Calculated properties

formula, space group, method, refractive index at long wavelengths, electronic permittivity, refractive index at 589 nm, birefringence at long wavelengths, birefringence at 589 nm, Abbe number
Cr2SrF6, C2/m, r2SCAN+U shifted to the HSE06 gap, 1.48, 2.19, 1.49, 0.017, 0.021, 58